First-principles data

PBEsol predicts that diamond cubic elemental silicon (111) (9.5-Å-thick slab passivated with hydrogen) has an ionisation energy of 4.79 eV.
PW91+SOC predicts that Si4Ge3C [P-43m] has a D(E) averaged from about 0.4 eV below to about 0.4 eV above E$_{F}$ of 0.095 states/eV per atom.
PET-MAD-S 1.6 (machine-learned potential) gives Cd$_{3}$PbSn$_{2}$S$_{6}$ [Pm, monoclinic] a Debye temperature from elastic constants of 235.5 K.
r²SCAN predicts that a phosphorus substitutional on oxygen in CsBe$_{2}$BO$_{3}$F$_{2}$ [R32, rhombohedral] (1 out of 12) has a total spin moment m$_{s}$ of the cell of 1 μB and a max. atomic spin moment m$_{s}$ of 0.207 μB.
RPBE predicts that the (0001) surface of InAl3 [P63/mmc] (5.1 Å film) has a workfunction of 3.71 eV.
PBEsol+D3(BJ) predicts that copper (111) [Fm$\bar{3}$m, cubic] (16.5 Å slab) (remark: doubtful: it includes the strain energy of another functional's geometry) has a surface energy γ of 2.58 J/m^2. In experiments on Cu (Fm-3m), the mean surface energy is 1.65 J/m² (solid-vapour).
r²SCAN gives magnesium silicon nitride (11$\bar{2}$0) [P3m1, trigonal] (9.3 Å slab) an electron affinity (EA) of 2.66 eV.
LDA gives AuAg$_{9}$In$_{2}$ [P4/mmm, tetragonal] (remark: doubtful: it includes the strain energy of another functional's geometry) a heat of formation of -0.06 eV atom⁻¹.
LDA predicts that ordered CuI$_{0.5}$Br$_{0.5}$ [P$\bar{4}$m2, tetragonal] (remark: doubtful: it includes the strain energy of another functional's geometry) has a formation energy referenced to the F$\bar{4}$3m phases of CuI and CuBr of 9.552 meV per atom.
PBEsol predicts that SnGe$_{2}$N$_{4}$ [P2$_{1}$/m, monoclinic] has a lattice parameter along the a axis of 8.268 Å, a length of lattice vector b of 3.190 Å and a c-axis lattice parameter of 8.338 Å.
PBEsol predicts that a neutral Li vacancy in LiF [Fm-3m] (32-atom cell) has a mean outward NN displacement Δr around the defect of 0.092 Å and a maximum host-atom displacement Δr$_{max}$ of 0.092 Å.
LDA predicts that a 2D form of Sb$_{6}$STe$_{8}$ [C2/m, monoclinic] (layer count 2) has an electron affinity (EA) of 4.40 eV.
r²SCAN gives the (11-20) surface of CdHgSeTe [P3m1] (9.1 Å film) an average distance from each atom to its closest neighbor of 2.661 Å, a slab thickness between the outermost nuclei of 7.487 Å and a shortest interatomic distance of 2.586 Å.
r²SCAN predicts that ordered Sc$_{0.5}$Ga$_{0.5}$N [P3m1, trigonal] has a heat of formation of -1.22 eV atom⁻¹.
r2SCAN+rVV10 gives aluminium trichloride [C2/m, monoclinic] a theoretical bandgap of 5.78 eV.
EAM (force field) gives TiW6 [C2/m] a volume of 16.1 Å^3/atom.
HSE06@PBE gives a 2D form of ordered GeS$_{0.5}$Se$_{0.5}$ [Pmc2$_{1}$, orthorhombic] (1-layer slab) an electron affinity (EA) of 3.08 eV.
PET-OMAD-S (machine-learned potential) predicts that RhSb$_{2}$Se$_{8}$ [P$\bar{1}$, triclinic] has a shear modulus (VRH average) of 20.24 GPa, a VRH-averaged elastic modulus E of 52.99 GPa, a highest Γ-point phonon frequency of the simulation cell of 214.7 cm-1, an isotropic Poisson ratio (VRH) of 0.309, a longitudinal wave speed c$_{L}$ in a polycrystal of 3.387 km s⁻¹ and a polycrystalline shear wave velocity of 1.780 km s⁻¹.
PBEsol gives Li$_{2}$AgP (0001) [P6$_{3}$/mmc, hexagonal] (11.4 Å slab) an average distance from each atom to its closest neighbor of 2.498 Å, a slab thickness between the outermost nuclei of 9.979 Å and a shortest interatomic distance of 2.471 Å.
RPBE predicts that the (110) surface of Nb2Cr2CN [P4mm] (8.5 Å film) (remark: doubtful) has a theoretical bandgap of 0.00 eV.
r²SCAN gives a (110) thin film of PdNi (~9 Å thick ({100} of the parent cubic lattice), outermost Pd replaced by Pt) a D(E) averaged from about 0.2 eV below to about 0.2 eV above E$_{F}$ of 1.135 states/eV per atom, a spin polarization near E$_{F}$ of -75.52 % and a max. atomic spin moment m$_{s}$ of 1.056 μB.
PBE predicts that VCoSi [F$\bar{4}$3m, cubic] has a C$_{44}$ of 112.2 GPa.
PBEsol gives magnesium germanium diphosphide (110) [I$\bar{4}$2d, tetragonal] (4.1 Å slab) an electron affinity (EA) of 4.21 eV.
PET-OMat-S (machine-learned potential) predicts that a zinc substitutional on tin in cubic tin monophosphide (1 out of 16) has a substitution energy of 0.31 eV.